Calculated properties

Si(100)-(2×1), with one H on each dimer atom versus amorphous SiO2 with 4.1 OH per nm², initial uptake of MoOF4 with no inhibitor, precursor at 10 Pa | transition-state theory on optB88-vdW//r2SCAN+rVV10 (no better than guessing on published processes) (remark: r2SCAN+rVV10 missed its lab check on sticking probabilities; first steps on ideal surfaces, not a film's selectivity; one patch of a glass that a learned potential made; the limits are for a further step that takes 1 s or no time; the slab has a lower form; this approach missed its lab check on selectivity; uptake on H-terminated Si is rough) | lower bound of the common logarithm of the H-terminated Si to SiO2 uptake-rate ratio at T = 250 °C: -11.0 | lower bound of the common logarithm of the H-terminated Si to SiO2 uptake-rate ratio at T = 400 °C: -10.1 | lower bound of the common logarithm of the H-terminated Si to SiO2 uptake-rate ratio at T = 550 °C: -10.4 | upper limit of the log10 uptake rate ratio, H-terminated Si vs. SiO2, at 250 °C: -7.0 | upper limit of the log10 uptake rate ratio, H-terminated Si vs. SiO2, at 400 °C: -5.5 | upper limit of the log10 uptake rate ratio, H-terminated Si vs. SiO2, at 550 °C: -4.3